Simulation summary

PET-MAD-S 1.6 (machine-learned potential) predicts that magnesite (magnesium carbonate) ((0001) plane strained biaxially by +1%) has a lowest zone-center optical phonon frequency (negative if imaginary) of 210.0 cm-1.